When neutral Cu_{i} in Ga4Al3Sb7 (space group R3, No. 146) (28-atom supercell) is calculated with r2SCAN, the max. displacement of host atoms is 0.068 Å.
When neutral V_{Na} in ordered Cs1.5Na1.5As (space group R-3m, No. 166) (32-atom supercell) is calculated with r2SCAN, the max. displacement of host atoms is 0.493 Å.
We ran r2SCAN on neutral N_{i} in Hf4BN3 (space group Pm-3m, No. 221) (32-atom supercell) and found that its max. displacement of host atoms is 0.271 Å.
When neutral F_{i} in TiV2MoO10 (space group P4, No. 75) (28-atom supercell) is calculated with r2SCAN, the max. displacement of host atoms is 2.690 Å.
We ran r2SCAN on neutral Sb_{i} in In7P6Sb (space group P1, No. 1) (28-atom supercell) and found that its max. displacement of host atoms is 0.816 Å.
When a neutral O interstitial in MoRh2 (space group Cmcm) (36-atom cell) is calculated with r2SCAN, the max. displacement of host atoms is 0.234 Å.
We ran r2SCAN on neutral H_{i} in Ag3Zn4Al4 (space group P-1, No. 2) (33-atom supercell) and found that its max. displacement of host atoms is 0.242 Å.
When neutral Cu_{i} in HfTiSe3Te (space group P21/m, No. 11) (24-atom supercell) is calculated with r2SCAN+D3(BJ), the max. displacement of host atoms is 0.067 Å.
When neutral Xe_{i} in BeAl2Te4 (space group I-4, No. 82) (35-atom supercell) is calculated with r2SCAN, the max. displacement of host atoms is 2.137 Å.
When neutral Cu_{i} in CdZn6S7 (space group C2, No. 5) (28-atom supercell) is calculated with r2SCAN, the max. displacement of host atoms is 0.111 Å.
We ran r2SCAN on a neutral Ca interstitial in Ca2BN (space group C2/m) (24-atom cell) (remark: doubtful: a label or description may not fit the structure that was computed) and found that its max. displacement of host atoms is 2.104 Å.
When neutral H_{i} in NiTaO4 (space group I41md, No. 109) (36-atom supercell) is calculated with PBEsol, the max. displacement of host atoms is 0.246 Å.
We ran r2SCAN on neutral V_{O} (site 1 of 4) in AlSeO4F (space group P-1, No. 2) (28-atom supercell) and found that its max. displacement of host atoms is 0.328 Å.
We ran r2SCAN on neutral Li_{i} in Ba2SnTe3 (space group P-3m1, No. 164) (24-atom supercell) and found that its max. displacement of host atoms is 0.251 Å.
We ran r2SCAN on neutral Mg_{i} in Mg4Co (space group I4/m, No. 87) (60-atom supercell) and found that its max. displacement of host atoms is 2.555 Å.
We ran r2SCAN on neutral V_{O} (next to 1 Ir) in Ba3CaIr2O9 (space group P-3m1, No. 164) (30-atom supercell) and found that its max. displacement of host atoms is 0.267 Å.
We ran r2SCAN on neutral V_{Fe} (4-fold site) in Fe6SiGe2 (space group P31m, No. 157) (27-atom supercell) and found that its max. displacement of host atoms is 0.234 Å.
When neutral H_{i} in zirconium trialuminide (ZrAl3) (space group C2/m, No. 12) (32-atom supercell) is calculated with r2SCAN, the max. displacement of host atoms is 0.070 Å.
We ran r2SCAN on neutral N_{i} in PtCu8 (space group I4/mmm, No. 139) (27-atom supercell) and found that its max. displacement of host atoms is 0.121 Å.
When neutral O_{i} in Sc8C3Se3O (space group R-3m, No. 166) (30-atom supercell) is calculated with r2SCAN, the max. displacement of host atoms is 0.210 Å.
We ran r2SCAN on neutral As_{i} in Ti3C2As (space group P63/mmc, No. 194) (48-atom supercell) and found that its max. displacement of host atoms is 0.766 Å.
We ran PBEsol on a neutral Li interstitial in Cd3In2GeO8 (space group Cm) (28-atom cell) and found that its max. displacement of host atoms is 0.164 Å.
When neutral O_{i} in Ti6NO2 (space group P-31m, No. 162) (27-atom supercell) is calculated with r2SCAN, the max. displacement of host atoms is 0.086 Å.
When neutral C_{i} in Co5Ag3 (space group P2/m, No. 10) (32-atom supercell) is calculated with PBEsol, the max. displacement of host atoms is 0.198 Å.
When neutral O_{i} in ordered In0.6Ga0.4Sb (space group Cm, No. 8) (30-atom supercell) is calculated with r2SCAN, the max. displacement of host atoms is 0.511 Å.
We ran r2SCAN on neutral H_{i} in In4GaAlAs6 (space group Pm, No. 6) (24-atom supercell) and found that its max. displacement of host atoms is 0.504 Å.
We ran r2SCAN on a neutral H interstitial in Zr5Ti3N8 (space group P2/m) (32-atom cell) and found that its max. displacement of host atoms is 0.139 Å.
We ran r2SCAN on a neutral Sc interstitial in ScPt2Zn (space group P63/mmc) (32-atom cell) and found that its max. displacement of host atoms is 2.309 Å.
When neutral Ag_{i} in LiCa2AgCl6 (space group R3, No. 146) (30-atom supercell) is calculated with PBEsol, the max. displacement of host atoms is 0.375 Å.
When a neutral C interstitial in SrAg3Ga2 (space group P-1) (24-atom cell) is calculated with PBEsol, the max. displacement of host atoms is 0.639 Å.
We ran r2SCAN on a neutral Y vacancy (14-fold site) in Y3GaN (space group Cmcm) (30-atom cell) and found that its max. displacement of host atoms is 0.191 Å.
We ran r2SCAN on neutral Sb_{i} in Ga3As2Sb (space group R3, No. 146) (24-atom supercell) and found that its max. displacement of host atoms is 2.414 Å.